Calculated properties

| Formula | System | Theory | Remark | Nuclear quadrupole coupling constant C_Q of ⁷¹Ga [MHz] | η (EFG) |
|---|---|---|---|---|---|
| a-InGaZnO4 (low density, 4.75 g/cc) | Ga atom (bonded to 4 O; 2.95 Å from the defect) at interstitial H (charge -1; as a hydroxyl; nearest metals Ga at 2.4 Å, Zn at 2.7 Å, In at 2.7 Å, In at 2.9 Å and Ga at 2.9 Å) | r²SCAN | such values missed their lab check; a learned potential made the glass; it may ionize in a larger cell; metals trap two of the electrons, and in HSE06 such forms are almost never as stable as charge +1 | 20.0 | 0.66 |